Simulation summary

formula & space group & functional & cell volume per atom [Å³ per atom] \\
\hline
La₂RuRh₃Ge₄ & P4̄m2 & DFT-r2SCAN & 18.7 \\
TcO₃Cl & P2₁/c & r2SCAN+rVV10 & 17.9 \\